{"compound": "K6ZnSe4", "space_group": "P63mc", "system": "-1.5% biaxial strain in the (0001) plane", "method": "r2SCAN", "computed bandgap [eV]": 2.22}
{"compound": "Ge3Si", "space_group": "R3m", "system": "+1.2% shear, axes [0001] and [11-20]", "method": "B3LYP", "computed bandgap [eV]": 1.35}
{"compound": "Li3BIn", "space_group": "Pm-3m", "method": "WC", "computed bandgap [eV]": 0.00}
{"compound": "TaWS2Se2", "space_group": "P3m1", "system": "ε_[1-100] = -1.2%, uniaxial", "method": "PBE+D3(BJ)", "computed bandgap [eV]": 0.00}